Relaxed structures from a DFT study of Re on Os's site at the I2 stacking fault on (0001) in Os (P63/mmc)

They can include metastable forms and reference structures, such as a clean host or a free molecule. Learned potentials proposed many of the starting structures, and made any amorphous part.

A guest at one site (Os143Re), relaxed in r2SCAN:
144
Lattice="8.2144 -4.7426 0 0 9.4852 0 -1.3691 -0.7904 25.9871" pbc="T T T"
Os 6.844 -3.952 2.115
Os 2.737 -1.582 2.115
Os 5.475 -1.581 2.114
Os 1.368 0.79 2.116
Os 4.106 0.79 2.115
Os 6.844 0.79 2.115
Os -0.002 3.161 2.115
Os 2.738 3.161 2.115
Os 5.475 3.161 2.114
Os 1.368 5.533 2.114
Os 4.106 5.532 2.115
Os -0.001 7.903 2.115
Os 4.107 -2.372 4.275
Os 6.844 -2.372 4.275
Os 0 0 4.275
Os 2.737 0 4.275
Os 5.476 0 4.274
Os 1.368 2.37 4.275
Os 4.106 2.371 4.275
Os 6.844 2.37 4.275
Os -0.001 4.743 4.275
Os 2.738 4.743 4.274
Os 5.475 4.742 4.275
Os 1.368 7.113 4.275
Os 6.845 -3.949 6.442
Os 2.737 -1.583 6.442
Os 5.476 -1.581 6.444
Os 1.369 0.791 6.447
Os 4.108 0.793 6.442
Os 6.846 0.79 6.444
Os -0.002 3.161 6.442
Os 2.741 3.161 6.442
Os 5.477 3.162 6.444
Os 1.369 5.533 6.444
Os 4.107 5.533 6.444
Os 0.002 7.902 6.442
Os 4.108 -2.37 8.584
Os 6.846 -2.371 8.585
Os 0.001 0.001 8.585
Os 2.739 0.001 8.585
Os 5.477 0.001 8.584
Os 1.37 2.372 8.585
Os 4.108 2.372 8.585
Os 6.847 2.372 8.583
Os 0.001 4.743 8.584
Os 2.739 4.743 8.584
Os 5.478 4.743 8.583
Os 1.37 7.115 8.585
Os 6.841 -3.954 10.746
Os 2.734 -1.584 10.746
Os 5.471 -1.582 10.745
Re 1.365 0.788 10.747
Os 4.104 0.788 10.747
Os 6.841 0.788 10.746
Os -0.005 3.16 10.746
Os 2.734 3.16 10.747
Os 5.474 3.16 10.746
Os 1.366 5.529 10.745
Os 4.103 5.53 10.746
Os -0.004 7.901 10.746
Os 5.485 -3.156 13.001
Os 1.374 -0.791 13.001
Os 4.112 -0.788 13.002
Os 6.849 -0.792 13.001
Os 0.002 1.586 13.001
Os 2.744 1.584 13.001
Os 5.477 1.586 13.001
Os 4.112 3.95 13.001
Os 1.373 3.955 13.002
Os 6.848 3.954 13.003
Os 0.009 6.328 13.001
Os 2.738 6.327 13.001
Os 4.105 -2.372 15.162
Os 6.844 -2.372 15.165
Os -0.001 0 15.164
Os 2.737 -0.001 15.164
Os 5.475 0 15.162
Os 1.368 2.371 15.164
Os 4.106 2.371 15.165
Os 6.845 2.37 15.163
Os -0.002 4.742 15.162
Os 2.738 4.742 15.162
Os 5.475 4.743 15.163
Os 1.368 7.113 15.165
Os 5.475 -3.162 17.302
Os 1.369 -0.791 17.303
Os 4.107 -0.79 17.302
Os 6.845 -0.79 17.302
Os 0 1.58 17.303
Os 2.738 1.581 17.304
Os 5.476 1.581 17.302
Os 1.369 3.952 17.302
Os 4.107 3.952 17.302
Os 6.845 3.952 17.302
Os 0 6.323 17.302
Os 2.738 6.323 17.302
Os 4.108 -2.371 19.471
Os 6.846 -2.371 19.472
Os 0 0 19.472
Os 2.739 0 19.471
Os 5.477 0 19.472
Os 1.37 2.372 19.471
Os 4.108 2.372 19.471
Os 6.847 2.372 19.472
Os 0.001 4.743 19.471
Os 2.739 4.743 19.472
Os 5.477 4.743 19.472
Os 1.37 7.114 19.472
Os 5.477 -3.161 21.631
Os 1.37 -0.79 21.631
Os 4.108 -0.79 21.631
Os 6.846 -0.79 21.631
Os 0.001 1.581 21.631
Os 2.739 1.582 21.631
Os 5.477 1.581 21.631
Os 1.37 3.953 21.631
Os 4.108 3.953 21.631
Os 6.846 3.953 21.632
Os 0.001 6.324 21.631
Os 2.739 6.324 21.631
Os 4.107 -2.371 23.786
Os 6.845 -2.371 23.786
Os 0 0 23.785
Os 2.738 0 23.786
Os 5.476 0 23.787
Os 1.369 2.371 23.786
Os 4.107 2.371 23.786
Os 6.846 2.371 23.786
Os 0 4.743 23.786
Os 2.738 4.742 23.787
Os 5.476 4.743 23.786
Os 1.369 7.114 23.786
Os 5.476 -3.162 25.947
Os 1.369 -0.791 25.947
Os 4.107 -0.79 25.947
Os 6.845 -0.791 25.947
Os 0 1.581 25.947
Os 2.738 1.581 25.947
Os 5.476 1.581 25.947
Os 1.369 3.952 25.947
Os 4.107 3.952 25.947
Os 6.845 3.952 25.947
Os 0 6.323 25.947
Os 2.738 6.323 25.947

A guest at one site (Os143Re), relaxed in r2SCAN:
144
Lattice="8.2144 -4.7426 0 0 9.4852 0 -1.3691 -0.7904 25.9871" pbc="T T T"
Os 6.845 -3.953 2.116
Os 2.737 -1.581 2.114
Os 5.475 -1.581 2.114
Os 1.368 0.79 2.116
Os 4.107 0.79 2.114
Os 6.844 0.79 2.114
Os -0.001 3.161 2.114
Os 2.737 3.161 2.114
Os 5.476 3.161 2.114
Os 1.368 5.532 2.114
Os 4.106 5.532 2.114
Os -0.001 7.904 2.116
Os 4.107 -2.372 4.274
Os 6.847 -2.369 4.272
Os -0.001 -0.001 4.28
Os 2.739 -0.004 4.272
Os 5.475 0 4.274
Os 1.366 2.373 4.272
Os 4.106 2.371 4.274
Os 6.841 2.371 4.273
Os -0.001 4.742 4.274
Os 2.737 4.742 4.274
Os 5.474 4.739 4.273
Os 1.371 7.114 4.272
Os 6.845 -3.951 6.447
Os 2.738 -1.58 6.445
Os 5.477 -1.582 6.444
Os 1.371 0.791 6.447
Os 4.107 0.791 6.444
Os 6.846 0.791 6.444
Os 0 3.161 6.445
Os 2.739 3.161 6.444
Os 5.478 3.162 6.445
Os 1.369 5.534 6.444
Os 4.108 5.534 6.444
Os 0.001 7.903 6.447
Os 4.108 -2.37 8.584
Os 6.849 -2.367 8.585
Re 0.001 0.001 8.586
Os 2.741 -0.003 8.585
Os 5.477 0.001 8.585
Os 1.368 2.375 8.585
Os 4.109 2.372 8.584
Os 6.843 2.372 8.585
Os 0.001 4.743 8.584
Os 2.739 4.743 8.585
Os 5.476 4.74 8.585
Os 1.374 7.115 8.585
Os 6.839 -3.954 10.746
Os 2.732 -1.582 10.748
Os 5.471 -1.583 10.745
Os 1.366 0.789 10.747
Os 4.103 0.79 10.745
Os 6.842 0.787 10.745
Os -0.004 3.157 10.748
Os 2.735 3.159 10.745
Os 5.475 3.161 10.748
Os 1.364 5.53 10.745
Os 4.103 5.532 10.745
Os -0.004 7.9 10.746
Os 5.477 -3.157 13.004
Os 1.372 -0.788 13.001
Os 4.111 -0.787 13.003
Os 6.849 -0.789 13.002
Os 0.004 1.582 13.001
Os 2.745 1.585 13.003
Os 5.482 1.584 13.003
Os 1.374 3.954 13.003
Os 4.113 3.956 13.003
Os 6.85 3.955 13.001
Os 0.005 6.322 13.004
Os 2.741 6.326 13.002
Os 4.106 -2.372 15.162
Os 6.844 -2.372 15.163
Os -0.001 -0.001 15.162
Os 2.737 -0.001 15.163
Os 5.475 -0.001 15.163
Os 1.368 2.371 15.163
Os 4.106 2.371 15.162
Os 6.845 2.371 15.163
Os -0.001 4.742 15.162
Os 2.737 4.742 15.163
Os 5.475 4.742 15.163
Os 1.367 7.113 15.163
Os 5.476 -3.162 17.303
Os 1.369 -0.791 17.302
Os 4.107 -0.79 17.303
Os 6.845 -0.791 17.302
Os -0.001 1.581 17.302
Os 2.738 1.581 17.302
Os 5.476 1.581 17.303
Os 1.369 3.952 17.303
Os 4.107 3.952 17.303
Os 6.845 3.952 17.302
Os 0 6.323 17.303
Os 2.737 6.323 17.302
Os 4.108 -2.371 19.471
Os 6.846 -2.371 19.471
Os 0.001 0 19.472
Os 2.739 0.001 19.471
Os 5.477 0 19.471
Os 1.37 2.372 19.471
Os 4.108 2.372 19.471
Os 6.847 2.372 19.472
Os 0.001 4.743 19.471
Os 2.739 4.743 19.471
Os 5.477 4.743 19.472
Os 1.369 7.114 19.471
Os 5.477 -3.161 21.631
Os 1.37 -0.79 21.631
Os 4.108 -0.79 21.631
Os 6.846 -0.79 21.631
Os 0.001 1.582 21.631
Os 2.739 1.582 21.631
Os 5.477 1.581 21.631
Os 1.37 3.953 21.631
Os 4.108 3.953 21.631
Os 6.846 3.953 21.63
Os 0.001 6.324 21.631
Os 2.739 6.324 21.631
Os 4.107 -2.371 23.786
Os 6.845 -2.372 23.786
Os 0 0 23.786
Os 2.738 0 23.786
Os 5.477 0 23.786
Os 1.369 2.371 23.786
Os 4.108 2.372 23.786
Os 6.846 2.372 23.786
Os 0 4.743 23.786
Os 2.738 4.743 23.786
Os 5.477 4.743 23.786
Os 1.369 7.114 23.786
Os 5.476 -3.162 25.947
Os 1.369 -0.791 25.947
Os 4.107 -0.79 25.947
Os 6.845 -0.791 25.946
Os -0.001 1.581 25.947
Os 2.738 1.581 25.946
Os 5.476 1.581 25.947
Os 1.369 3.952 25.947
Os 4.107 3.952 25.947
Os 6.845 3.952 25.948
Os 0 6.324 25.947
Os 2.738 6.323 25.946

A guest at one site (Os143Re), relaxed in r2SCAN:
144
Lattice="8.2144 -4.7426 0 0 9.4852 0 -1.3691 -0.7904 25.9871" pbc="T T T"
Os 6.843 -3.95 2.113
Os 2.735 -1.584 2.113
Os 5.475 -1.581 2.114
Os 1.368 0.79 2.12
Os 4.107 0.792 2.113
Os 6.844 0.79 2.115
Os -0.004 3.161 2.113
Os 2.74 3.161 2.113
Os 5.476 3.161 2.114
Os 1.368 5.532 2.114
Os 4.106 5.532 2.115
Os 0.001 7.902 2.113
Os 4.106 -2.37 4.275
Os 6.845 -2.372 4.275
Os -0.003 -0.002 4.276
Os 2.739 -0.002 4.276
Os 5.474 -0.001 4.275
Os 1.368 2.373 4.276
Os 4.106 2.371 4.275
Os 6.844 2.372 4.275
Os 0 4.741 4.275
Os 2.736 4.741 4.275
Os 5.477 4.741 4.275
Os 1.368 7.114 4.275
Os 6.845 -3.948 6.444
Os 2.736 -1.584 6.444
Os 5.477 -1.581 6.445
Re 1.37 0.791 6.447
Os 4.109 0.795 6.444
Os 6.846 0.791 6.445
Os -0.004 3.161 6.444
Os 2.743 3.161 6.444
Os 5.476 3.162 6.445
Os 1.369 5.534 6.445
Os 4.108 5.533 6.445
Os 0.003 7.902 6.444
Os 4.108 -2.369 8.585
Os 6.847 -2.371 8.586
Os -0.001 -0.001 8.584
Os 2.741 -0.001 8.584
Os 5.476 0 8.585
Os 1.37 2.374 8.584
Os 4.108 2.372 8.586
Os 6.847 2.373 8.585
Os 0.002 4.742 8.585
Os 2.738 4.742 8.585
Os 5.479 4.743 8.585
Os 1.37 7.116 8.586
Os 5.472 -1.583 10.746
Os 1.365 0.788 10.736
Os 6.841 0.788 10.747
Os 5.472 3.159 10.747
Os 1.365 5.53 10.746
Os 4.103 5.531 10.747
Os 6.839 -3.952 10.751
Os 2.733 -1.587 10.751
Os 4.106 0.79 10.751
Os -0.007 3.16 10.751
Os 2.737 3.161 10.751
Os -0.004 7.899 10.751
Os 5.481 -3.16 13.001
Os 1.373 -0.788 13.002
Os 4.111 -0.788 13.001
Os 6.851 -0.788 13.001
Os 0.004 1.583 13.002
Os 2.742 1.583 13.002
Os 5.48 1.582 13
Os 1.373 3.954 13.001
Os 4.11 3.955 13
Os 6.851 3.955 13.001
Os 0.004 6.327 13.001
Os 2.743 6.327 13.001
Os 4.106 -2.372 15.163
Os 6.844 -2.372 15.162
Os -0.001 -0.001 15.163
Os 2.737 0 15.162
Os 5.475 -0.001 15.163
Os 1.368 2.37 15.162
Os 4.106 2.371 15.162
Os 6.844 2.37 15.163
Os -0.001 4.742 15.163
Os 2.737 4.742 15.163
Os 5.475 4.742 15.163
Os 1.368 7.113 15.162
Os 5.476 -3.162 17.302
Os 1.369 -0.791 17.303
Os 4.107 -0.791 17.302
Os 6.845 -0.791 17.302
Os -0.001 1.581 17.303
Os 2.738 1.581 17.303
Os 5.476 1.581 17.302
Os 1.369 3.952 17.302
Os 4.107 3.952 17.302
Os 6.845 3.952 17.303
Os 0 6.323 17.302
Os 2.738 6.323 17.302
Os 4.108 -2.371 19.471
Os 6.846 -2.371 19.471
Os 0.001 0.001 19.471
Os 2.739 0.001 19.471
Os 5.477 0.001 19.471
Os 1.37 2.372 19.471
Os 4.108 2.372 19.47
Os 6.847 2.372 19.471
Os 0.001 4.743 19.471
Os 2.739 4.743 19.471
Os 5.477 4.743 19.471
Os 1.37 7.114 19.471
Os 5.477 -3.161 21.631
Os 1.37 -0.79 21.631
Os 4.108 -0.79 21.63
Os 6.846 -0.79 21.63
Os 0.001 1.581 21.631
Os 2.739 1.582 21.631
Os 5.477 1.581 21.63
Os 1.37 3.953 21.63
Os 4.108 3.953 21.63
Os 6.846 3.953 21.63
Os 0.001 6.324 21.631
Os 2.739 6.324 21.63
Os 4.107 -2.371 23.786
Os 6.845 -2.371 23.786
Os 0 0 23.787
Os 2.738 0.001 23.786
Os 5.476 0 23.786
Os 1.369 2.371 23.786
Os 4.107 2.371 23.786
Os 6.846 2.371 23.786
Os 0 4.742 23.786
Os 2.738 4.743 23.786
Os 5.477 4.743 23.786
Os 1.369 7.114 23.786
Os 5.476 -3.162 25.947
Os 1.369 -0.79 25.947
Os 4.107 -0.79 25.946
Os 6.845 -0.79 25.946
Os 0 1.58 25.947
Os 2.738 1.581 25.946
Os 5.476 1.581 25.946
Os 1.369 3.952 25.946
Os 4.107 3.952 25.946
Os 6.846 3.952 25.947
Os 0 6.323 25.947
Os 2.738 6.323 25.946

A guest at one site (Os143Re), relaxed in r2SCAN:
144
Lattice="8.2144 -4.7426 0 0 9.4852 0 -1.3691 -0.7904 25.9871" pbc="T T T"
Os 6.843 -3.949 2.116
Os 2.735 -1.585 2.116
Os 5.476 -1.582 2.115
Re 1.368 0.79 2.115
Os 4.108 0.794 2.116
Os 6.845 0.79 2.115
Os -0.005 3.161 2.116
Os 2.742 3.161 2.116
Os 5.475 3.161 2.115
Os 1.368 5.533 2.115
Os 4.107 5.533 2.115
Os 0.002 7.9 2.116
Os 4.107 -2.371 4.276
Os 6.845 -2.372 4.276
Os -0.002 -0.001 4.275
Os 2.739 -0.001 4.274
Os 5.475 -0.001 4.276
Os 1.368 2.373 4.274
Os 4.106 2.371 4.276
Os 6.845 2.372 4.276
Os 0 4.742 4.276
Os 2.737 4.742 4.276
Os 5.477 4.742 4.276
Os 1.369 7.114 4.276
Os 6.845 -3.949 6.447
Os 2.737 -1.582 6.447
Os 5.476 -1.58 6.446
Os 1.37 0.791 6.44
Os 4.108 0.793 6.447
Os 6.846 0.791 6.446
Os -0.002 3.162 6.447
Os 2.741 3.161 6.447
Os 5.477 3.162 6.446
Os 1.37 5.533 6.446
Os 4.108 5.533 6.446
Os 0.002 7.903 6.447
Os 4.109 -2.371 8.586
Os 6.847 -2.371 8.586
Os 0.002 0.001 8.585
Os 2.739 0.001 8.585
Os 5.478 0.001 8.586
Os 1.37 2.371 8.585
Os 4.108 2.372 8.586
Os 6.846 2.372 8.586
Os 0.001 4.743 8.586
Os 2.739 4.743 8.586
Os 5.477 4.743 8.586
Os 1.37 7.115 8.586
Os 6.841 -3.954 10.747
Os 2.734 -1.584 10.747
Os 5.471 -1.583 10.747
Os 1.365 0.788 10.744
Os 4.103 0.788 10.747
Os 6.841 0.788 10.746
Os -0.005 3.159 10.747
Os 2.734 3.159 10.747
Os 5.473 3.16 10.747
Os 1.365 5.53 10.747
Os 4.103 5.53 10.746
Os -0.004 7.902 10.747
Os 5.481 -3.159 13.001
Os 1.374 -0.788 13.002
Os 4.112 -0.789 13
Os 6.85 -0.788 13.001
Os 0.004 1.584 13.002
Os 2.743 1.583 13.001
Os 5.48 1.584 13.001
Os 1.373 3.955 13
Os 4.112 3.954 13.001
Os 6.85 3.955 13.001
Os 0.005 6.326 13.001
Os 2.742 6.326 13.001
Os 4.106 -2.372 15.162
Os 6.844 -2.372 15.162
Os -0.001 -0.001 15.162
Os 2.737 -0.001 15.162
Os 5.475 -0.001 15.162
Os 1.368 2.37 15.162
Os 4.106 2.371 15.162
Os 6.844 2.371 15.162
Os -0.001 4.742 15.162
Os 2.737 4.742 15.162
Os 5.475 4.742 15.162
Os 1.368 7.113 15.162
Os 5.476 -3.162 17.302
Os 1.368 -0.791 17.302
Os 4.106 -0.791 17.302
Os 6.844 -0.791 17.302
Os -0.001 1.58 17.302
Os 2.737 1.58 17.302
Os 5.476 1.58 17.302
Os 1.368 3.952 17.302
Os 4.107 3.952 17.302
Os 6.845 3.952 17.302
Os -0.001 6.323 17.302
Os 2.737 6.323 17.302
Os 4.108 -2.371 19.47
Os 6.845 -2.371 19.47
Os 0.001 0 19.472
Os 2.739 0.001 19.471
Os 5.477 0 19.47
Os 1.37 2.371 19.471
Os 4.108 2.372 19.47
Os 6.847 2.371 19.47
Os 0.001 4.743 19.47
Os 2.739 4.743 19.47
Os 5.477 4.744 19.47
Os 1.369 7.114 19.47
Os 5.477 -3.161 21.63
Os 1.369 -0.79 21.631
Os 4.108 -0.79 21.629
Os 6.846 -0.79 21.629
Os 0.001 1.581 21.631
Os 2.739 1.581 21.63
Os 5.477 1.581 21.629
Os 1.37 3.953 21.629
Os 4.108 3.953 21.629
Os 6.846 3.953 21.631
Os 0.001 6.324 21.63
Os 2.739 6.324 21.629
Os 4.107 -2.371 23.785
Os 6.843 -2.372 23.783
Os 0 0 23.791
Os 2.739 0.003 23.784
Os 5.476 0 23.785
Os 1.372 2.37 23.784
Os 4.108 2.372 23.785
Os 6.848 2.369 23.783
Os 0 4.742 23.785
Os 2.738 4.743 23.785
Os 5.476 4.746 23.783
Os 1.367 7.112 23.783
Os 5.477 -3.162 25.947
Os 1.371 -0.792 25.949
Os 4.106 -0.791 25.946
Os 6.846 -0.791 25.946
Os 0 1.583 25.949
Os 2.738 1.581 25.947
Os 5.476 1.582 25.946
Os 1.368 3.951 25.946
Os 4.108 3.951 25.946
Os 6.844 3.951 25.948
Os 0 6.324 25.947
Os 2.738 6.325 25.946

A guest at one site (Os143Re), relaxed in r2SCAN:
144
Lattice="8.2144 -4.7426 0 0 9.4852 0 -1.3691 -0.7904 25.9871" pbc="T T T"
Os 6.843 -3.951 2.115
Os 2.737 -1.581 2.116
Os 5.476 -1.583 2.116
Os 1.37 0.791 2.115
Os 4.105 0.791 2.116
Os 6.846 0.791 2.116
Os -0.001 3.161 2.116
Os 2.737 3.16 2.116
Os 5.476 3.161 2.116
Os 1.367 5.533 2.116
Os 4.108 5.533 2.116
Os -0.001 7.902 2.115
Os 4.107 -2.372 4.277
Os 6.847 -2.369 4.279
Os -0.001 0 4.271
Os 2.739 -0.003 4.279
Os 5.476 0 4.277
Os 1.366 2.373 4.279
Os 4.106 2.371 4.277
Os 6.842 2.372 4.279
Os 0 4.743 4.277
Os 2.738 4.742 4.277
Os 5.475 4.74 4.279
Os 1.371 7.114 4.279
Os 6.846 -3.952 6.445
Os 2.739 -1.58 6.446
Os 5.477 -1.58 6.446
Os 1.369 0.791 6.445
Os 4.108 0.791 6.446
Os 6.846 0.791 6.446
Os 0.001 3.162 6.446
Os 2.739 3.162 6.446
Os 5.477 3.162 6.446
Os 1.37 5.533 6.446
Os 4.108 5.533 6.446
Os 0.001 7.905 6.445
Os 4.109 -2.371 8.585
Os 6.847 -2.37 8.585
Os 0.001 0.001 8.585
Os 2.739 0 8.585
Os 5.477 0.001 8.585
Os 1.37 2.372 8.585
Os 4.109 2.372 8.585
Os 6.846 2.372 8.585
Os 0.001 4.743 8.585
Os 2.739 4.743 8.585
Os 5.478 4.743 8.585
Os 1.371 7.115 8.585
Os 6.841 -3.954 10.747
Os 2.734 -1.583 10.747
Os 5.472 -1.583 10.747
Os 1.365 0.788 10.747
Os 4.103 0.788 10.747
Os 6.841 0.788 10.747
Os -0.004 3.159 10.747
Os 2.734 3.159 10.747
Os 5.473 3.16 10.747
Os 1.365 5.531 10.747
Os 4.103 5.531 10.747
Os -0.004 7.901 10.747
Os 5.48 -3.159 13
Os 1.373 -0.789 13
Os 4.111 -0.788 13.001
Os 6.849 -0.788 13
Os 0.003 1.584 13
Os 2.742 1.583 13
Os 5.48 1.583 13
Os 1.373 3.954 13.001
Os 4.111 3.954 13
Os 6.849 3.954 13.001
Os 0.005 6.325 13
Os 2.742 6.326 13
Os 4.106 -2.372 15.161
Os 6.844 -2.372 15.162
Os -0.001 -0.001 15.162
Os 2.737 -0.001 15.162
Os 5.475 -0.001 15.161
Os 1.368 2.37 15.162
Os 4.106 2.371 15.161
Os 6.844 2.371 15.162
Os -0.001 4.742 15.161
Os 2.737 4.742 15.161
Os 5.475 4.742 15.162
Os 1.368 7.113 15.162
Os 5.476 -3.162 17.302
Os 1.368 -0.791 17.302
Os 4.107 -0.791 17.302
Os 6.845 -0.791 17.301
Os -0.001 1.581 17.302
Os 2.737 1.58 17.301
Os 5.475 1.581 17.301
Os 1.368 3.952 17.302
Os 4.107 3.951 17.301
Os 6.845 3.952 17.303
Os 0 6.323 17.302
Os 2.737 6.323 17.301
Os 4.108 -2.371 19.469
Os 6.846 -2.371 19.47
Os 0 0 19.471
Os 2.739 0 19.469
Os 5.477 0 19.469
Os 1.37 2.372 19.469
Os 4.108 2.372 19.47
Os 6.846 2.372 19.471
Os 0.001 4.743 19.469
Os 2.739 4.743 19.469
Os 5.477 4.743 19.471
Os 1.369 7.114 19.47
Os 5.479 -3.159 21.628
Os 1.371 -0.792 21.628
Os 4.108 -0.79 21.629
Os 6.846 -0.789 21.63
Os -0.001 1.583 21.628
Os 2.738 1.581 21.63
Os 5.474 1.582 21.628
Os 1.37 3.953 21.629
Os 4.107 3.95 21.628
Os 6.846 3.952 21.635
Os 0.003 6.324 21.628
Os 2.739 6.324 21.63
Os 4.107 -2.372 23.786
Os 6.845 -2.372 23.786
Os 0.002 0.001 23.787
Os 2.737 0.001 23.786
Os 5.477 0.001 23.786
Os 1.369 2.37 23.786
Os 4.108 2.372 23.786
Os 6.846 2.369 23.787
Os -0.001 4.743 23.786
Os 2.739 4.743 23.786
Os 5.475 4.744 23.787
Os 1.369 7.114 23.786
Os 5.479 -3.158 25.947
Os 1.37 -0.795 25.947
Os 4.107 -0.79 25.947
Os 6.845 -0.791 25.947
Os -0.003 1.584 25.947
Os 2.738 1.581 25.947
Os 5.472 1.582 25.947
Os 4.106 3.948 25.947
Os 1.369 3.952 25.947
Re 6.845 3.952 25.948
Os 0.004 6.324 25.947
Os 2.738 6.324 25.947
